First-principles data

cubic Ag(111)/trigonal SrSb2O6(10-11) stack
functional: r²SCAN+rVV10
remark: this method failed a lab check: work of separation
work of interfacial separation: 0.936 J m-2